Formula; Symmetry; Method; Result
CeCs2Ge3O9; #176; r²SCAN; heat of formation -2.3 eV/atom
Ta3SeBr4Cl3; P3m1; r2SCAN+rVV10; "hole effective mass in the ab plane 7.3 mₑ; c-axis hole mass mh,c 9.8 mₑ"
PbAg3Na4F12; #204; r2SCAN shifted to the HSE06 gap; "long-wavelength index of refraction 1.65; ε∞ 2.74; index of refraction n for 589 nm light 1.69; Abbe coefficient 25; lowest photon energy with direct absorption coefficient α_dir ≥ 1 μm⁻¹ 3.77 eV; computed energy difference ΔE (absorption onset minus band gap) 0.72 eV"
Pt6Rh2Ta; #136; r²SCAN; "mean net atomic charge of Ta from Bader analysis 1.85 e; mean net atomic charge of Rh from Bader analysis 0.00 e; mean net atomic charge of Pt from Bader analysis -0.31 e"
Cu7BaK3S6; #12; HSE06; computed band gap 1.1 eV
MnRb4Br7; #12; r2SCAN+U+rVV10; "minimum Mn–Br interatomic distance 2.47 Å; minimum Rb–Br interatomic distance 3.30 Å"
Sn3In3Sr2; #47; r²SCAN; "free-carrier plasma energy without interband screening 6.32 eV; lowest bare plasma energy over all polarisations 6.07 eV; lowest volume plasmon energy Ep 11.95 eV; quasi-static Q_LSPR (−ε1/ε2) at 633 nm 1.2; opaque-surface solar absorptance α_sol 19 %; T_vis of a 10 nm film 23 %"
Zn2NiMg2; #72; r²SCAN; "CIELAB lightness L* 87; colour parameter a* 1; CIELAB b* (+ yellow, − blue) 3; chroma C* 3"
MgAgNaBr4; #74; r2SCAN+rVV10; computed band gap 3.1 eV
C9H7CrO3; #2; HSE06; computed band gap 3.0 eV
Tm2BaTe4; #62; r2SCAN+rVV10; "minimum Tm–Te interatomic distance 3.00 Å; minimum Ba–Te interatomic distance 3.51 Å"
C8H9BrN2O; #4; r2SCAN+rVV10; heat of formation -0.1 eV/atom